Hg2Cd3S4Se (R3m) by mBEEF → effective mass of electrons 0.08 m₀
MgCd4Se5 (I-4) by HSE06 → effective mass of electrons 0.14 m₀